First-principles data

HSE06-D3//r²SCAN+rVV10 predicts that C2H6 on the 2×1 Si(100) surface, each dimer half OH- and half H-terminated, with the OH ends all on one side of the row (undissociated, 0.85 molecules/nm²) (remark: not checked against measurements) has an adsorption energy, defined as E(adsorbate/surface) − E(surface) − E(free adsorbate) of -0.22 eV.
PBEsol on rescaled r²SCAN geometries (VASP) gives P_Ru at the (111) intrinsic stacking fault in cubic Ru (Fm-3m, no. 225) (remark: not checked against measurements; the reference site may not be converged) a ΔE_seg (site adjacent to the fault plane, nearest position, negative = segregation favored) of 0.323 eV and a ΔE_seg (most favorable site near the fault, negative = segregation favored) of -0.021 eV.
ωB97M-V/C-PCM//B3LYP-D4 predicts that the reaction of the OH⁻ anion with TaO(OH)2–OTaO(OH)2 (model compound for Ta2O5) that cleaves the Ta–O linkage in water (1 M etchant, +3 explicit H2O, hydrolytic cleavage) (remark: this method missed its lab check; includes the metal's uptake of water; the metal may hold too few waters; forms with a further bridge, which can be much lower, were left out) has a G_rel of the reactant complex (RC) at 25 °C, with the infinitely separated reactants set to zero of -175.0 kJ/mol, a Gibbs free energy of activation for Ta–O bond cleavage at 25 °C relative to the separated reactants of -82.8 kJ/mol and a product-complex free energy at 25 °C, referenced to the free reactants of -76.8 kJ/mol.
binary-encounter-Bethe (BEB) theory on Hartree-Fock orbitals with an ωB97M-V threshold predicts that gaseous WO3 (name: tungsten trioxide) (remark: not checked against measurements; Hartree-Fock's electronic state may differ from DFT's) has an electron collisional ionisation rate coefficient in a Maxwellian plasma with kT_e = 2 eV of 1.1e-16 m³/s, an electron collisional ionisation rate coefficient in a Maxwellian plasma with kT_e = 3 eV of 1.1e-15 m³/s, an electron collisional ionisation rate coefficient in a Maxwellian plasma with kT_e = 5 eV of 8.4e-15 m³/s and an electron collisional ionisation rate coefficient in a Maxwellian plasma with kT_e = 10 eV of 4.9e-14 m³/s.